First-principles data

formula  space group  method  specific isochoric heat capacity c_v at T = 298 K [J/g·K]
NbF4 (niobium(IV) fluoride)  I4/mmm  r2SCAN+rVV10  0.610